Calculated properties

| Compound | Space group | Theory | Remark | VW3–NbW3 mixing energy (Fm-3m endmembers as reference) [meV/atom] |
|---|---|---|---|---|
| W9V2Nb | Immm, #71 | BLYP | doubtful: it includes the strain energy of another functional's geometry | 8.449 |